cubic CrMn2Pd (space group Fm-3m, #225) was studied in r²SCAN (remark: doubtful: the cell is unstable against strain in DFT), where its longitudinal speed of sound in a polycrystal equals 4.789 km/s, its transverse speed of sound in a polycrystal equals 2.361 km/s and its elastic Debye temperature equals 316.1 K.
Within r²SCAN, rhombohedral digadolinium carbide (space group R-3m, #166) is found to have a longitudinal speed of sound in a polycrystal of 3.346 km/s, a transverse speed of sound in a polycrystal of 1.878 km/s and an elastic Debye temperature of 216.9 K.
Within PET-OMat-S (machine-learned potential), cubic CdRh7 (space group Fm-3m, #225) is found to have a longitudinal speed of sound in a polycrystal of 5.500 km/s, a transverse speed of sound in a polycrystal of 3.058 km/s and an elastic Debye temperature of 414.1 K.
Pd6BBi2 (space group Fm-3m) was studied in PET-OMat-S (machine-learned potential), where its longitudinal speed of sound in a polycrystal equals 3.457 km/s, its transverse speed of sound in a polycrystal equals 1.189 km/s and its elastic Debye temperature equals 156.6 K.
Within r²SCAN, orthorhombic Au3Mn2Pt3 (space group Pmmm, #47) is found to have a longitudinal speed of sound in a polycrystal of 4.003 km/s, a transverse speed of sound in a polycrystal of 1.955 km/s and an elastic Debye temperature of 260.1 K.
Within PET-OMat-S (machine-learned potential), cubic BIr3Zr (space group Pm-3m, #221) is found to have a longitudinal speed of sound in a polycrystal of 4.727 km/s, a transverse speed of sound in a polycrystal of 2.154 km/s and an elastic Debye temperature of 296.2 K.
inverse perovskite OSnSr3 was studied in r²SCAN, where its longitudinal speed of sound in a polycrystal equals 4.572 km/s, its transverse speed of sound in a polycrystal equals 2.853 km/s and its elastic Debye temperature equals 310.9 K.
Experiment gives KTaO3 (Pm-3m) a Debye temperature of 594 K (cubic perovskite, from elastic constants). cubic potassium tantalum oxide was studied in PET-OMat-S (machine-learned potential), where its longitudinal speed of sound in a polycrystal equals 7.116 km/s, its transverse speed of sound in a polycrystal equals 4.207 km/s and its elastic Debye temperature equals 589.2 K.
Within EAM (force field), cubic Fe5Ti (space group F-43m, #216) is found to have a longitudinal speed of sound in a polycrystal of 6.406 km/s, a transverse speed of sound in a polycrystal of 3.421 km/s and an elastic Debye temperature of 486.6 K.
cubic Nb6NiPt (space group Pm-3, #200) was studied in SevenNet-l3i5 (machine-learned potential), where its longitudinal speed of sound in a polycrystal equals 5.147 km/s, its transverse speed of sound in a polycrystal equals 2.196 km/s and its elastic Debye temperature equals 286.5 K.
cubic Co3CrS4 (space group P-43m, #215) was studied in GGA-PBEsol, where its longitudinal speed of sound in a polycrystal equals 4.606 km/s, its transverse speed of sound in a polycrystal equals 1.962 km/s and its elastic Debye temperature equals 262.1 K.
orthorhombic CoFeNi (space group Pnma, #62) was studied in GGA-PBEsol, where its longitudinal speed of sound in a polycrystal equals 6.074 km/s, its transverse speed of sound in a polycrystal equals 3.041 km/s and its elastic Debye temperature equals 462.0 K.
Within PET-OMAD-S (machine-learned potential), Cu3Au-type Pd3Sn is found to have a longitudinal speed of sound in a polycrystal of 4.678 km/s, a transverse speed of sound in a polycrystal of 2.340 km/s and an elastic Debye temperature of 312.3 K.
Within PET-OMAD-S (machine-learned potential), cubic CaCu (space group Pm-3m, #221) is found to have a longitudinal speed of sound in a polycrystal of 4.164 km/s, a transverse speed of sound in a polycrystal of 2.268 km/s and an elastic Debye temperature of 271.5 K.
Within GFN1-xTB (tight binding), monoclinic N8Si5Sn (space group Pm, #6) is found to have a longitudinal speed of sound in a polycrystal of 8.023 km/s, a transverse speed of sound in a polycrystal of 4.393 km/s and an elastic Debye temperature of 644.9 K.
cubic Ca8Rh (space group Fm-3m, #225) was studied in GGA-PBEsol, where its longitudinal speed of sound in a polycrystal equals 3.857 km/s, its transverse speed of sound in a polycrystal equals 2.049 km/s and its elastic Debye temperature equals 204.4 K.
monoclinic Fe2In3Y4 (space group P2/m, #10) was studied in GGA-PBEsol, where its longitudinal speed of sound in a polycrystal equals 4.089 km/s, its transverse speed of sound in a polycrystal equals 2.230 km/s and its elastic Debye temperature equals 262.4 K.
Within MACE-MPA-0 (machine-learned potential), cubic HgNaPbSb (space group F-43m, #216) is found to have a longitudinal speed of sound in a polycrystal of 2.204 km/s, a transverse speed of sound in a polycrystal of 0.941 km/s and an elastic Debye temperature of 103.0 K.
Within GGA-PBEsol, orthorhombic Co3Ni2Ru3 (space group Immm, #71) is found to have a longitudinal speed of sound in a polycrystal of 6.552 km/s, a transverse speed of sound in a polycrystal of 3.651 km/s and an elastic Debye temperature of 537.0 K.
Within EAM (force field), TiCo4Pt (space group F-43m) is found to have a longitudinal speed of sound in a polycrystal of 5.378 km/s, a transverse speed of sound in a polycrystal of 2.662 km/s and an elastic Debye temperature of 382.5 K.
cubic FeInNbRu (space group F-43m, #216) was studied in PET-OMat-S (machine-learned potential), where its longitudinal speed of sound in a polycrystal equals 5.609 km/s, its transverse speed of sound in a polycrystal equals 2.942 km/s and its elastic Debye temperature equals 392.5 K.
tetragonal CuFeIr6 (space group P4/mmm, #123) was studied in GGA-PBEsol, where its longitudinal speed of sound in a polycrystal equals 4.772 km/s, its transverse speed of sound in a polycrystal equals 2.886 km/s and its elastic Debye temperature equals 399.4 K.
orthorhombic As2HfTi2Zr (space group Cmmm, #65) was studied in GGA-PBEsol, where its longitudinal speed of sound in a polycrystal equals 5.502 km/s, its transverse speed of sound in a polycrystal equals 3.023 km/s and its elastic Debye temperature equals 390.0 K.
When CdTe (F-43m) is measured, the longitudinal speed of sound is 3.4 km/s (zincblende, 300 K), the transverse speed of sound is 1.7 km/s (zincblende, 300 K) and the Debye temperature is 160 K (cubic). zinc-blende CdTe (space group F-43m) was studied in CHGNet 0.3.0 (machine-learned potential), where its longitudinal speed of sound in a polycrystal equals 2.355 km/s, its transverse speed of sound in a polycrystal equals 0.654 km/s and its elastic Debye temperature equals 66.95 K.
cubic Cu5Ti (space group F-43m, #216) was studied in EAM (force field), where its longitudinal speed of sound in a polycrystal equals 4.704 km/s, its transverse speed of sound in a polycrystal equals 2.495 km/s and its elastic Debye temperature equals 351.9 K.
When VO2 (phase not stated) is measured, the Debye temperature is 700 K (powder, calorimetric, from heat capacity at 150 K, insulating phase). Within PET-OMat-S (machine-learned potential), VO2 (space group Fm-3m) is found to have a longitudinal speed of sound in a polycrystal of 9.395 km/s, a transverse speed of sound in a polycrystal of 5.149 km/s and an elastic Debye temperature of 814.2 K.
cubic Au3Cu (space group Pm-3m, #221) was studied in MACE-MPA-0 (machine-learned potential), where its longitudinal speed of sound in a polycrystal equals 3.253 km/s, its transverse speed of sound in a polycrystal equals 1.324 km/s and its elastic Debye temperature equals 174.5 K.
Within r²SCAN, hexagonal Co7Mo (space group P-6m2, #187) (remark: doubtful) is found to have a longitudinal speed of sound in a polycrystal of 5.798 km/s, a transverse speed of sound in a polycrystal of 2.978 km/s and an elastic Debye temperature of 444.8 K.
Within PET-OMat-S (machine-learned potential), cubic CoTi7 (space group Im-3m, #229) is found to have a longitudinal speed of sound in a polycrystal of 5.096 km/s, a transverse speed of sound in a polycrystal of 1.878 km/s and an elastic Debye temperature of 252.0 K.
Within PET-MAD-S 1.6 (machine-learned potential), cubic K2O6PoTi (space group Fm-3m, #225) is found to have a longitudinal speed of sound in a polycrystal of 7.241 km/s, a transverse speed of sound in a polycrystal of 4.313 km/s and an elastic Debye temperature of 605.6 K.
Within r²SCAN, rhombohedral FeLa2Te (space group R-3m, #166) (lattice parameters set to La2GaTe values) is found to have a longitudinal speed of sound in a polycrystal of 3.019 km/s, a transverse speed of sound in a polycrystal of 1.442 km/s and an elastic Debye temperature of 150.5 K.
cubic InNY3 (space group Pm-3m, #221) (lattice parameters set to Y3TiN values) was studied in SevenNet-l3i5 (machine-learned potential), where its longitudinal speed of sound in a polycrystal equals 4.783 km/s, its transverse speed of sound in a polycrystal equals 2.653 km/s and its elastic Debye temperature equals 311.0 K.